| compound | space group | case | method | remark | total magnetization of the cell [Bohr magnetons] | maximum spin magnetic moment on a single atom [Bohr magnetons] |
|---|---|---|---|---|---|---|
| MnIn2GeO6 | R3 | Sb substituting for Mn, 1 in 4 | r²SCAN | doubtful: the moment doesn't fit the electron count, so bands are partly filled on this k-mesh | 15.01 | 4.293 |
| Co$_3$Ni$_4$Al$_7$ | Pm, monoclinic | neutral $\mathrm{Co_{Ni}}$ center (site 1 of 4), 28 atoms/cell | LDA | - | 0.003 | 0.002 |
| Cs$_2$TaOCl$_5$ | I4mm, tetragonal | neutral $\mathrm{Cs_{i}}$ center, 36 atoms/cell | r2SCAN+D3(BJ) | doubtful | 0.039 | 0.153 |
| Ga$_2$AlAs$_3$ | R3, rhombohedral | neutral $\mathrm{V_{As}}$ center (site 3 of 4), 48 atoms/cell | OFR2 | doubtful | 0.248 | 0.022 |